First-principles data

Calculations on individual Ca atom on free-standing graphene with a pore-6 defect (six atoms of one ring removed), its 6 edge atoms each decorated with a single F with RPBE on r2SCAN+rVV10 geometries (remark: the same calculation in r2SCAN+rVV10 missed its lab check) yield a transition-state energy relative to the isolated atom, for passage through the sheet of -0.98 eV and an energy at the through-sheet saddle point with respect to an adatom on the defect-free sheet of -0.63 eV. Calculations on one Br atom on suspended graphene containing a double vacancy with its 4 rim C atoms replaced by O with RPBE-D3(0) on r2SCAN+rVV10 geometries (remark: r2SCAN+rVV10 missed the one such barrier measured; bonds of the sheet break open; partly strain, at r2SCAN+rVV10's lattice constant) yield an energy of the penetration transition state with respect to the isolated atom of 1.99 eV, a permeation transition-state energy relative to ½ Br2 of 3.10 eV and a relative energy of the penetration transition state, pristine-sheet adatom reference of 2.79 eV. Calculations on one Re atom on free-standing monolayer 1T-PtSe2 with two Se vacancies, one in each face and as close as they can be with rev-vdW-DF2 on r2SCAN+rVV10 geometries (remark: the same calculation in r2SCAN+rVV10 missed its lab check; may not be converged) yield a transition-state energy relative to the isolated atom, for passage through the sheet of -4.49 eV. Calculations on one niobium atom on an unsupported 1T-phase TiS2 monolayer with one sulfur vacancy on the upper side with r2SCAN+rVV10 (remark: this method missed its lab check) yield a transition-state energy relative to the isolated atom, for passage through the sheet of -3.94 eV, a formation energy of the pass-through transition state, referenced to bulk Nb of 2.82 eV and an energy at the through-sheet saddle point with respect to an adatom on the defect-free sheet of 1.67 eV. With RPBE on r2SCAN+rVV10 geometries, we obtain for one niobium atom on an unsupported 1T-PtSe2 monolayer with two selenium vacancies, one on each side, at the closest possible distance (remark: the same calculation in r2SCAN+rVV10 missed its lab check; may not be converged) a transition-state energy relative to the isolated atom, for passage through the sheet of -5.06 eV. Calculations on one Pb atom on substrate-free monolayer 1H-MoTe2 with an isolated O_Te point defect in the top Te sublayer with RPBE on r2SCAN+rVV10 geometries (remark: the same calculation in r2SCAN+rVV10 missed its lab check; the saddle is unconfirmed) yield a transition-state energy relative to the isolated atom, for passage through the sheet of 1.81 eV and an energy at the through-sheet saddle point with respect to an adatom on the defect-free sheet of 2.46 eV. Calculations on one Se atom on free-standing monolayer 1H-WS2 with two S vacancies, one in each face and as close as they can be with HSE06-D3(BJ) on r2SCAN+rVV10 geometries (remark: r2SCAN+rVV10 missed the one such barrier measured; bonds of the sheet break open; partly strain, at r2SCAN+rVV10's lattice constant) yield an energy of the penetration transition state with respect to the isolated atom of -1.46 eV and a relative energy of the penetration transition state, pristine-sheet adatom reference of 0.00 eV.